Simulation summary

GFN1-xTB (tight binding) predicts that 2H-WSSe has an energy relative to the P-6m2 ordering with 0% unlike pairs of 3.746 meV/atom.
PET-OMat-S+D3(BJ) (machine-learned potential) predicts that MoSeTe in P6₃mc, hexagonal has an energy relative to the P-6m2 ordering with 0% unlike pairs of -2.962 meV/atom.
PET-OMAD-S (machine-learned potential) gives TiSSe in P-3m1, trigonal (remark: doubtful: it includes the strain energy of another functional's geometry) an energy relative to the P-6m2 ordering with 0% unlike pairs of 0.691 meV/atom.
rev-vdW-DF2 predicts that WSeTe in P-6m2, hexagonal (7% unlike-species pairs, P-6m2 ordering) has an energy relative to the P-6m2 ordering with 0% unlike pairs of -0.395 meV/atom.